Compound & Symmetry & Case & experiment & Method & Remark & Result \\
\hline
BaTiO3 & C2221 & - & BaTiO3 (P4mm): formation enthalpy = -394.8 kcal/mol & AM05 & doubtful: it includes the strain energy of another functional's geometry & formation enthalpy -3.24 eV/atom \\
Pd3Ge & Pnma & (010) surface, 3.9 Å film & - & SG4 & - & DOS within ~0.2 eV of E$_F$ 0.558 states/eV per atom \\